Within GGA-PBEsol, the band of the rock of CH3 bonded to Si (mixed with the antisymmetric Si-C stretch of CH3 bonded to Si; motion of the slab's own bonds; the 2nd highest in wavenumber of 3 such; 6 modes per cell) at the reacting site after the step O-H* + SiMe3(NMe2) → O-SiMe3* + HNMe2 on TMS-functionalized SiO2(101) (α-cristobalite, 2.4 OTMS and 2.4 OH per nm²) (lateral cell size 1.6 nm²) (remark: not checked against measurements; one of several forms of this termination; the product may have lower forms; less sure, as it couples to atoms that were held) is found to have an IR intensity per cell from the dynamic dipole normal to the surface of 29 km/mol.
The band of the rock of CH3 bonded to C (the lower in wavenumber of 2 such; 2 modes per cell) at the reacting site after the step Si-H* + Hf(MeCp)2Me(OMe) → Si-Hf(MeCp)2(OMe)* + CH4 on H-terminated Si(100)-(2×1) (one H per dimer atom) (lateral cell size 1.2 nm²) was studied in GGA-PBEsol (remark: not checked against measurements; the product may have lower forms), where its IR intensity per cell from the dynamic dipole normal to the surface equals 0.2 km/mol.
The band of the antisymmetric C-H stretch of CH3 bonded to N (2 modes per cell) at the reacting site before the step NMe2* → MeN=CH2* + H* (earlier: NMe2 is adsorbed alone) on clean Ru(0001) (lateral cell size 1.0 nm²) was studied in r2SCAN+rVV10 (remark: not checked against measurements), where its IR intensity per cell from the dynamic dipole normal to the surface equals 0.0 km/mol.
The band of the wag of NH2 bonded to two Si (one mode per cell) at the reacting site after the step N-MoF5* + NH3 → N-MoF4(NH2)* + HF (earlier: MoF6 binds at N-H and loses F as HF; one surface proton had also moved) on β-Si3N4(0001) with 6.0 NH2 and 6.0 NH per nm² (1.5 nm² cell) was studied in r2SCAN+rVV10 (remark: not checked against measurements; the product may have lower forms), where its IR intensity per cell from the dynamic dipole normal to the surface equals 17 km/mol.
The band of the O-H stretch of OH bonded to two Hf (the lower in wavenumber of 2 such; one mode per cell) at the reacting site before the step O-H* + O-HfCl3* → (O)2HfCl2* + HCl (earlier: HfCl4 binds at O-H and loses Cl as HCl) on a-HfO2 (6.7 OH/nm²) (lateral cell size 1.2 nm²) was studied in GGA-PBEsol (remark: not checked against measurements; one small patch, and a learned potential made the glass), where its IR intensity per cell from the dynamic dipole normal to the surface equals 3.9 km/mol.
The band of the Ge-H stretch of GeH bonded to Ge and two Si (one mode per cell) at the reacting site before the step O-H* + Hf(NMe2)4 → O-Hf(NMe2)3* + HNMe2 on Si0.5Ge0.5(100) with each dimer bearing OH at its Si end and H at its Ge end, on alternating sides from dimer to dimer along the row (lateral cell size 1.2 nm²) was studied in GGA-PBEsol (remark: not checked against measurements; one random arrangement of the alloy; rough, from few k-points), where its infrared intensity per cell, sum of the two in-plane polarizations equals 60 km/mol.
Within rev-vdW-DF2, the band of the bend of OH bonded to Ga and In (the highest in wavenumber of 3 such; one mode per cell) at the reacting site before the step O-H* + AlMe3 → O-AlMe2* + CH4 on a-InGaZnO4 (6.9 OH/nm²) (lateral cell size 1.2 nm²) (remark: not checked against measurements; one small patch, and a learned potential made the glass) is found to have an IR intensity per cell from the dynamic dipole normal to the surface of 4.7 km/mol.
The band of the symmetric C-H stretch of CH3 bonded to N (2 modes per cell) at the reacting site before the step O-H* + O-SiMe2(NMe2)* → (O)2SiMe2* + HNMe2 (earlier: SiMe2(NMe2)2 binds at O-H and loses NMe2 as HNMe2) on hydroxyl-terminated α-Al2O3(0001) (15.3 μ-OH/nm²) (lateral cell size 1.4 nm²) was studied in GGA-PBEsol (remark: not checked against measurements; rough, from few k-points), where its infrared intensity per cell, sum of the two in-plane polarizations equals 94 km/mol.
The band of the antisymmetric Mo-C stretch of C bonded to three Mo, O and W (the highest in wavenumber of 3 such; one mode per cell) at the reacting site after the step W(CO)6 → W(CO)5* + CO* on clean Mo(110) (lateral cell size 1.1 nm²) was studied in GGA-PBEsol (remark: not checked against measurements; the product may have lower forms), where its IR intensity per cell from the dynamic dipole normal to the surface equals 0.3 km/mol.
Within rev-vdW-DF2, the band of the Hf-N stretch of NH bonded to Al and Hf (mixed with the Hf-N stretch of NH2 bonded to Hf; one mode per cell) at the reacting site before the step N-H* + N-Hf(NH2)3* → (N)2Hf(NH2)2* + NH3 (earlier: HfCl4 binds at N-H and loses Cl as HCl, then NH3 replaces the grafted group's Cl with NH2, releasing HCl (three times)) on AlN(10-10), with one NH2 on each top Al and one H on each top N (0.9 nm² cell) (remark: not checked against measurements; less sure, as it couples to atoms that were held) is found to have an IR intensity per cell from the dynamic dipole normal to the surface of 0.9 km/mol.
The band of the bend of OH bonded to three La (mixed with the bend of OH bonded to Hf and two La; the 2nd highest in wavenumber of 4 such; 2 modes per cell) at the reacting site before the step O-H* + O-HfCl3* → (O)2HfCl2* + HCl (earlier: HfCl4 binds at O-H and loses Cl as HCl) on hydroxylated (0001) surface of hexagonal La2O3 with 10.0 OH groups per square nanometer (lateral cell size 1.2 nm²) was studied in rev-vdW-DF2 (remark: not checked against measurements; one of several forms of this termination), where its IR intensity per cell from the dynamic dipole normal to the surface equals 21 km/mol.
The band of the antisymmetric deformation of CH3 bonded to N (mixed with the antisymmetric deformation of CH3 bonded to C; scissor of CH2 bonded to C and N; 6 modes per cell) at the reacting site after the step O-H* + Hf(NEtMe)4 → O-Hf(NEtMe)3* + HNEtMe on (2×1)-reconstructed Ge(100) surface with each dimer capped by one OH and one H and all OH on the same side of the row (lateral cell size 1.3 nm²) was studied in rev-vdW-DF2 (remark: not checked against measurements; the product may have lower forms), where its IR intensity per cell from the dynamic dipole normal to the surface equals 9.5 km/mol.
The band of the Hf-O stretch of O bonded to Hf and three Mg (mixed with the Mg-O stretch of O bonded to Hf and three Mg; skeletal bend at Mg bonded to six O; one mode per cell) at the reacting site after the step O-H* + HfCl4 → O-HfCl3* + HCl on hydroxylated MgO(111) with 13.1 bridging OH groups per nm² (lateral cell size 0.9 nm²) was studied in r2SCAN+rVV10 (remark: not checked against measurements; the product may have lower forms), where its IR intensity per cell from the dynamic dipole normal to the surface equals 42 km/mol.
The band of the scissor of CH2 bonded to C and S (one mode per cell) at the reacting site after the step EtSH → SEt* + H* (EtSH dissociates at a bond to H) on clean Cu(111) (lateral cell size 0.9 nm²) was studied in r2SCAN+rVV10 (remark: not checked against measurements; the product may have lower forms), where its IR intensity per cell from the dynamic dipole normal to the surface equals 0.2 km/mol.
Within GGA-PBEsol, the band of the symmetric C-H stretch of CH3 bonded to Si (3 modes per cell) at the reacting site after the step S-H* + SiMe3(NMe2) → S-SiMe3* + HNMe2 on zinc-blende ZnS(110), with one H2S for each top Zn, a third of them split into SH and H (1.2 nm² cell) (remark: not checked against measurements; the product may have lower forms) is found to have an IR intensity per cell from the dynamic dipole normal to the surface of 7.1 km/mol.